An O atom (neighbours Zn at 1.87 Å (which has 4 O), Zn at 1.87 Å (3 O), In at 2.05 Å (5 O); 2.54 Å from the defect) at an O vacancy (charge +2; the missing O was bonded to 1 In, 1 Ga and 1 Zn; nearest metals In at 2.1 Å, Zn at 2.2 Å, Ga at 2.4 Å, Zn at 2.9 Å and Zn at 3.0 Å) in non-crystalline InGaZnO4 (broadening = 1 eV, energy calibrated to expt. ZnO peak) was studied in r2SCAN with half a core hole (remark: not checked against measurements; a learned potential made the glass), where its peak cross-section of the O K-edge absorption (1st of 2 peaks) equals 1.09 Mb and its peak cross-section of the O K-edge absorption (2nd of 2 peaks) equals 0.63 Mb. The etch step (*O)2SiF2 + HF(g) + NH3(g) → (*O)SiF3 + *OH + NH3(g) (HF breaking the Si-O back bond, with NH3 as the proton's relay) on a-SiO2 surface at a coverage of 4.1 F nm⁻² (site: Si, initial bonds: F 1.56 Å, F 1.58 Å, O 1.60 Å, O 1.61 Å, bond broken: 1.61 Å, cell area: 1.45 nm²) was studied in r2SCAN+rVV10 (remark: one patch of a glass that a learned potential made; one site of one small amorphous model; the saddle covers only a later part of the step; the surface is metastable, as it has a lower form), where its zero-point correction to the transition-state energy (relative to the separated reactants) equals 0.13 eV.